Computed values

When a film of cubic NaBr(100) on rhombohedral NaInSe2(10-14) is calculated with r2SCAN+rVV10, the work of separation per unit area is 0.511 J/m^2, the minimum atom–atom distance between film and substrate is 2.92 Å and the potential step due to the interface dipole is -0.188 eV. We ran r2SCAN+rVV10 on C2/c Ta2O5(110) on P-4m2 AlInP2(100) [zincblende (110)] and found that its work of separation per unit area is 0.824 J/m^2, its minimum atom–atom distance between film and substrate is 1.77 Å and its potential step due to the interface dipole is -1.72 eV. We ran r2SCAN+rVV10 on a film of tetragonal Ca2ZnN2(001) on rhombohedral CaCN2(01-12) and found that its work of separation per unit area is 1.04 J/m^2, its minimum atom–atom distance between film and substrate is 2.45 Å and its potential step due to the interface dipole is -0.924 eV. When a film of cubic CdTe(110) on hexagonal InGaO3(10-12) is calculated with r2SCAN+rVV10, the work of separation per unit area is 0.626 J/m^2, the minimum atom–atom distance between film and substrate is 2.18 Å and the potential step due to the interface dipole is -0.792 eV. We ran r2SCAN+rVV10 on P42/mnm RuO2(100) on P63/mmc Be(0001), fit 2 and found that its work of separation per unit area is 5.68 J/m^2, its minimum atom–atom distance between film and substrate is 1.50 Å and its work function of RuO2 minus that of Be is 0.340 eV. When R3m BaTiO3(11-20) on Fm-3m Mg2Ge(111) is calculated with r2SCAN+rVV10, the work of separation per unit area is 0.988 J/m^2, the minimum atom–atom distance between film and substrate is 1.93 Å and the potential step due to the interface dipole is 0.323 eV. When I-4 Zr3Te(100) on Fm-3m MgO(100) is calculated with r2SCAN+rVV10 (remark: this method failed a lab check: work of separation), the work of separation per unit area is 0.944 J/m^2. When a film of tetragonal MoO2(001) on rock-salt MgO(100) is calculated with r2SCAN+rVV10 (remark: this method failed a lab check: work of separation), the work of separation per unit area is 0.869 J/m^2.